First-principles data

When Tl3SeCl in Cmcm is calculated with r²SCAN+rVV10, the electron density-of-states effective mass is 0.55 m₀, the electron effective mass in the lightest direction is 0.24 m₀, the electron effective mass in the heaviest direction is 0.53 m₀, the CB to CB+1 separation ΔE at the CBM k-point is 1.27 eV, the density of states effective mass of holes m_dh is 0.29 m₀ and the minimum eigenvalue of the hole effective-mass tensor is 0.14 m₀.

When Ac2MgSnO6 in R-3 is calculated with DFT-r2SCAN, the electron density-of-states effective mass is 0.40 m₀, the electron effective mass in the lightest direction is 0.37 m₀, the electron effective mass in the heaviest direction is 0.43 m₀, the CB to CB+1 separation ΔE at the CBM k-point is 0.81 eV, the density of states effective mass of holes m_dh is 9.21 m₀ and the minimum eigenvalue of the hole effective-mass tensor is 1.11 m₀.

When Ag2CaGeS4 in I222 is calculated with DFT-r2SCAN, the electron density-of-states effective mass is 0.294 m₀, the electron effective mass in the lightest direction is 0.20 m₀, the electron effective mass in the heaviest direction is 0.50 m₀, the CB to CB+1 separation ΔE at the CBM k-point is 1.16 eV, the density of states effective mass of holes m_dh is 0.50 m₀ and the minimum eigenvalue of the hole effective-mass tensor is 0.298 m₀.

When RbCrSnS4 in Pm is calculated with r²SCAN+rVV10, the electron density-of-states effective mass is 0.99 m₀, the electron effective mass in the lightest direction is 0.41 m₀, the electron effective mass in the heaviest direction is 5.41 m₀, the CB to CB+1 separation ΔE at the CBM k-point is 1.16 eV, the density of states effective mass of holes m_dh is 3.47 m₀ and the minimum eigenvalue of the hole effective-mass tensor is 0.46 m₀.

When Cd3ZnGe4O12 in I41/a is calculated with DFT-r2SCAN, the electron density-of-states effective mass is 0.26 m₀, the electron effective mass in the lightest direction is 0.27 m₀, the electron effective mass in the heaviest direction is 0.27 m₀, the CB to CB+1 separation ΔE at the CBM k-point is 2.95 eV, the density of states effective mass of holes m_dh is 23.47 m₀ and the minimum eigenvalue of the hole effective-mass tensor is 26.13 m₀.

When 2H-LiNbS2 is calculated with DFT-r2SCAN, the electron density-of-states effective mass is 2.03 m₀, the electron effective mass in the lightest direction is 0.50 m₀, the electron effective mass in the heaviest direction is 0.72 m₀, the CB to CB+1 separation ΔE at the CBM k-point is 0.71 eV, the density of states effective mass of holes m_dh is 0.58 m₀ and the minimum eigenvalue of the hole effective-mass tensor is 0.56 m₀.

When Li10Hf2MoN8 in P21 is calculated with DFT-r2SCAN, the electron density-of-states effective mass is 3.65 m₀, the electron effective mass in the lightest direction is 1.70 m₀, the electron effective mass in the heaviest direction is 15.23 m₀, the CB to CB+1 separation ΔE at the CBM k-point is 0.17 eV, the density of states effective mass of holes m_dh is 2.06 m₀ and the minimum eigenvalue of the hole effective-mass tensor is 0.47 m₀.

We ran DFT-r2SCAN on LaAgO2 in R-3m and found that its electron density-of-states effective mass is 0.40 m₀, its electron effective mass in the lightest direction is 0.38 m₀, its electron effective mass in the heaviest direction is 0.45 m₀, its CB to CB+1 separation ΔE at the CBM k-point is 2.81 eV, its density of states effective mass of holes m_dh is 6.49 m₀ and its minimum eigenvalue of the hole effective-mass tensor is 1.13 m₀.

We ran r²SCAN+rVV10 on LiBaSb in P-6m2 and found that its electron density-of-states effective mass is 1.24 m₀, its electron effective mass in the lightest direction is 0.37 m₀, its electron effective mass in the heaviest direction is 1.01 m₀, its CB to CB+1 separation ΔE at the CBM k-point is 0.19 eV, its density of states effective mass of holes m_dh is 0.64 m₀ and its minimum eigenvalue of the hole effective-mass tensor is 0.13 m₀.

We ran r²SCAN+D4 on 2H-CdI2 in P-3m1 and found that its electron density-of-states effective mass is 2.06 m₀, its smallest splitting between the lowest and next conduction bands near the conduction band minimum is 2.60 eV, its electron effective mass in the lightest direction is 0.44 m₀, its electron effective mass in the heaviest direction is 1.29 m₀, its CB to CB+1 separation ΔE at the CBM k-point is 2.81 eV and its density of states effective mass of holes m_dh is 5.24 m₀.

We ran r²SCAN+rVV10 on MgS in F-43m and found that its electron density-of-states effective mass is 0.28 m₀, its electron effective mass in the lightest direction is 0.29 m₀, its electron effective mass in the heaviest direction is 0.29 m₀, its CB to CB+1 separation ΔE at the CBM k-point is 4.46 eV, its density of states effective mass of holes m_dh is 6.18 m₀ and its minimum eigenvalue of the hole effective-mass tensor is 1.56 m₀.

When T2-MgAl2C2 is calculated with DFT-r2SCAN, the electron density-of-states effective mass is 1.28 m₀, the electron effective mass in the lightest direction is 0.35 m₀, the electron effective mass in the heaviest direction is 0.47 m₀, the CB to CB+1 separation ΔE at the CBM k-point is 2.18 eV, the density of states effective mass of holes m_dh is 3.20 m₀ and the minimum eigenvalue of the hole effective-mass tensor is 0.28 m₀.

We ran DFT-r2SCAN on Be2SnS4 in I-4 and found that its electron density-of-states effective mass is 0.46 m₀, its electron effective mass in the lightest direction is 0.30 m₀, its electron effective mass in the heaviest direction is 1.17 m₀, its CB to CB+1 separation ΔE at the CBM k-point is 0.88 eV, its density of states effective mass of holes m_dh is 2.58 m₀ and its minimum eigenvalue of the hole effective-mass tensor is 1.01 m₀.

When defect chalcopyrite CdIn2Te4 in I-4 is calculated with r²SCAN+rVV10, the electron density-of-states effective mass is 0.14 m₀, the electron effective mass in the lightest direction is 0.13 m₀, the electron effective mass in the heaviest direction is 0.19 m₀, the CB to CB+1 separation ΔE at the CBM k-point is 0.65 eV, the density of states effective mass of holes m_dh is 1.21 m₀ and the minimum eigenvalue of the hole effective-mass tensor is 0.50 m₀. Experiment gives CdIn2Te4 (I-4) an electron mass of 0.15 m_e (approximate, nearly independent of composition across the CdIn2Se4-CdIn2Te4 alloys, thermoelectric power).

When GaGe2As in R3m is calculated with r²SCAN+D4, the electron density-of-states effective mass is 0.43 m₀, the smallest splitting between the lowest and next conduction bands near the conduction band minimum is 0.21 eV, the electron effective mass in the lightest direction is 0.14 m₀, the electron effective mass in the heaviest direction is 0.20 m₀, the CB to CB+1 separation ΔE at the CBM k-point is 0.70 eV and the density of states effective mass of holes m_dh is 0.75 m₀.

We ran r²SCAN+rVV10 on NaAlSnS4 in I-4 and found that its electron density-of-states effective mass is 0.50 m₀, its electron effective mass in the lightest direction is 0.51 m₀, its electron effective mass in the heaviest direction is 0.57 m₀, its CB to CB+1 separation ΔE at the CBM k-point is 1.46 eV, its density of states effective mass of holes m_dh is 11.13 m₀ and its minimum eigenvalue of the hole effective-mass tensor is 3.62 m₀.